[HSE06] diamond (C), substitutional F, charge 0, spin 3/2, about C3v symmetry, nucleus: C with 4 C at 1.53 to 1.55 Å, 2.31 Å from the atom with the most spin, mean of 3 alike (remark: a state with opposed spins is lower; not HSE06's ground state): A_iso(¹³C) = 17.1 MHz, dipolar ¹³C hyperfine coupling constant T (A∥ = a_iso + 2T) = 1.87 MHz, integrated spin magnetization in the atom's Voronoi volume = 0.046 electrons, net s-electron spin within the atom's projector augmented-wave sphere = 0.007 electrons, integrated p spin density inside the atomic PAW sphere = 0.025 electrons